{"formula": "hexagonal CuLuO2", "sg": "P63/mmc, #194", "xc": "r2SCAN", "average screening-induced shift of the oxygen 1s level [eV]": 1.52}
{"formula": "cubic Au6BaO4", "sg": "Fm-3m, #225", "xc": "r2SCAN", "average screening-induced shift of the oxygen 1s level [eV]": 1.05}